Computed values

TiGeSi (F222), (110) surface, 8.4 Å film; r²SCAN (remark: doubtful: it includes the strain energy of another functional's geometry); γ_surf: 2.0 J/m2
barium platinum silicide (BaPtSi) (P213), (001) slab, 9.9 Å thin film; GGA-PBEsol; γ_surf: 1.1 J/m2
BaFe2P2O8 (P-1), (100) surface, 12.1 Å film; CHGNet 0.3.0 (machine-learned potential) (remark: doubtful); γ_surf: 0.3 J/m2
Pb2SnSSe2 (11-20) surface (P3m1), 8.6 Å thin film; GGA-PBE; γ_surf: 0.2 J/m2
magnesium metagermanate (001) surface (C2/m), 22.9 Å thin film; GGA-PBE; γ_surf: 1.2 J/m2
copper thallium selenide (Cu2TlSe2) (I4/mmm), (101) slab, 7.3 Å thin film; PET-OMAD-S (machine-learned potential); γ_surf: 0.4 J/m2
hcp copper (0001) surface, 6.2 Å thin film; EAM (force field); γ_surf: 1.5 J/m2 [observed: Cu (Fm-3m): mean surface energy 1.67 J/m² (near melting point)]
AlB2-type zirconium boride (11-20) surface, 4.7 Å thin film; SevenNet-l3i5 (machine-learned potential); γ_surf: 2.6 J/m2
AuPdSn2 (P-3m1), (11-20) surface, 4.2 Å film; DFT-LDA (remark: doubtful: it includes the strain energy of another functional's geometry); γ_surf: 1.0 J/m2
In2GaSbAs2 (11-20) surface (P3m1), 8.8 Å thin film; PET-MAD-S 1.6+D3(BJ) (machine-learned potential); γ_surf: 0.7 J/m2
fcc elemental cadmium (111) surface, 12.6 Å thin film; GGA-PBEsol (remark: doubtful); γ_surf: 0.5 J/m2 [observed: Cd (phase not stated): mean surface energy 0.675 J/m² (563 to 573 K)]
WMo6 intermetallic (C2/m), (110) slab, 4.3 Å thin film; GGA-PBE; γ_surf: 2.9 J/m2
TaWO4 (Cmmm), (010) surface, 7.1 Å film; GGA-PBE; γ_surf: 1.1 J/m2
titanium platinum silicide (TiPtSi) (Pnma), (010) slab, 7.6 Å thin film; optB88-vdW (remark: doubtful: it includes the strain energy of another functional's geometry); γ_surf: 2.4 J/m2
Ti2NbAl3 intermetallic (P-3m1), (10-10) slab, 11.7 Å thin film; GGA-PBEsol; γ_surf: 2.1 J/m2
HfZrO4 (I-4m2), (100) surface, 4.0 Å film; GGA-PBEsol; γ_surf: 0.9 J/m2
arsenopyrite (iron arsenide sulfide), (001) slab, 5.2 Å thin film; PET-MAD-S 1.6 (machine-learned potential); γ_surf: 1.1 J/m2
Hg2STe (P3m1), (11-20) surface, 6.6 Å film; GGA-PBEsol; γ_surf: 0.1 J/m2
tantalum vanadium nitride (TaVN) (P4/nmm), (100) slab, 7.7 Å thin film; PET-OMat-S (machine-learned potential); γ_surf: 2.8 J/m2
molybdenum germanide (MoGe) (P213), (001) slab, 9.9 Å thin film; PET-OMAD-S (machine-learned potential); γ_surf: 2.0 J/m2
magnesium sulfide (MgS2) (R-3m), (11-20) slab, 15.9 Å thin film; GGA-PBE; γ_surf: 0.6 J/m2
zirconium tantalum carbide (ZrTa2C3) (P-3m1), (10-10) slab, 11.0 Å thin film; GGA-PBEsol; γ_surf: 4.0 J/m2
Zn5S3Se2 (R3m), (11-20) surface, 5.8 Å film; GGA-PBE (remark: doubtful: it includes the strain energy of another functional's geometry); γ_surf: 0.4 J/m2
TiTaSiGe (100) surface (Pmmn), 5.4 Å thin film; GGA-PBEsol (remark: doubtful: it includes the strain energy of another functional's geometry); γ_surf: 2.2 J/m2